Calculated properties

rhombohedral Ag-Au compound Ag<sub>6</sub>Au<sub>7</sub>(01-12) surface (R-3m) by r2SCAN meta-GGA => γ<sub>surf</sub> 0.87 J m-2
cubic RuSb<sub>12</sub>O<sub>20</sub> (I23) by G0W0@r2SCAN => G₀W₀ onset energy for fast impact ionization by hot electrons 4.76 eV, one-shot GW band gap adopted for the impact-ionization rate calculation 1.89 eV, onset of fast hole impact ionization (II) in one-shot GW 5.4 eV, G0W0 electron lifetime at 15 eV above the CBM 0.68 fs
InAlTe3 (Cc) by HSE06 hybrid DFT => theoretical direct band gap 1.81 eV
monoclinic lithium barium niobium nitride Li<sub>3</sub>Ba<sub>2</sub>NbN<sub>4</sub>(10-1) surface (C2/c) by r2SCAN meta-GGA => ionization energy 2.10 eV
tetragonal YIr<sub>2</sub>B<sub>2</sub>C(112) surface (I4/mmm) by r2SCAN meta-GGA => γ<sub>surf</sub> 1.70 J m-2
monoclinic gallium aluminum nitride GaAl<sub>2</sub>N<sub>3</sub> (Cm) by r2SCAN meta-GGA => shear modulus 126 GPa, Young's modulus of elasticity 313 GPa
orthorhombic La-Cu-Sn compound La<sub>2</sub>Cu<sub>2</sub>Sn (Cmmm) by r2SCAN meta-GGA => crystallographic density D<sub>x</sub> 7.11 g/cm3, E<sub>hull</sub> (compound itself excluded from the hull) 52 meV per atom, atomization energy per atom 4.24 eV per atom, density of states at the Fermi level 0.70 per eV per atom
tetragonal AgInSiS<sub>4</sub> (I-4) by HSE06 hybrid DFT => minimum vertical separation between the two lowest conduction bands near the CBM (HSE06, up to 5 eV) 1.47 eV
Ag3Te2 (P-421m) by r2SCAN meta-GGA => crystallographic density D<sub>x</sub> 7.34 g/cm3, E<sub>hull</sub> (compound itself excluded from the hull) 28 meV per atom, atomization energy per atom 2.69 eV per atom, density of states at the Fermi level 0.86 per eV per atom
monoclinic gadolinium tantalum oxide GdTa<sub>3</sub>O<sub>9</sub> (P2<sub>1</sub>/m) by r2SCAN meta-GGA (remark: the magnetic order is undecided) => magnetic moment per atom 0.00 μB/atom
monoclinic CuV<sub>2</sub>(PO<sub>4</sub>)<sub>3</sub> (C2) by r2SCAN+U => bulk modulus 114 GPa
hexagonal cesium holmium oxide CsHoO<sub>2</sub> (P6<sub>3</sub>/mmc) by Boltzmann equation in r2SCAN => off-diagonal fraction κ<sub>OD</sub>/κ<sub>L</sub> at 300 K (BTE, r2SCAN) 2.05 %, κ<sub>L</sub>,max/κ<sub>L</sub>,min at 300 K (r2SCAN, BTE) 1.81, minimum over directions of the lattice thermal conductivity κ<sub>l</sub> at 300 K from r2SCAN Boltzmann transport 4.91 W/m·K, r2SCAN Boltzmann-equation mean phonon linewidth relative to frequency at 300 K 2.35 %, mean phonon thermal conductivity at 300 K calculated with the r2SCAN functional 7.58 W/m·K
Au3In2 (P-3m1) by r2SCAN meta-GGA => spin polarization of the current (negative for minority spin) 0.00 %, ħω_p (minimum over directions) 6.25 eV, maximum plasma frequency over all directions 7.17 eV, product of bulk resistivity and electron mean free path 12.8 10⁻¹⁶ Ω m², best-axis resistivity scaling figure of merit ρ<sub>0</sub> × λ 11.8 10⁻¹⁶ Ω m², resistivity × electron MFP, worst axis 15.2 10⁻¹⁶ Ω m²
rhombohedral magnesium gallium sulfide Mg<sub>3</sub>Ga<sub>2</sub>S<sub>6</sub> (R3) by r2SCAN meta-GGA => shear modulus 21 GPa, Young's modulus of elasticity 53 GPa
monoclinic BaSr<sub>2</sub>Y<sub>2</sub>Cu<sub>2</sub>PtO<sub>10</sub> (Cm) by r2SCAN+U, with HSE06's ε∞ => highest Γ-point phonon frequency including LO–TO splitting 696 1/cm, birefringence in the static limit 1.12
Pb3SnTe4 (R3m) by r2SCAN+rVV10 => bulk modulus 39 GPa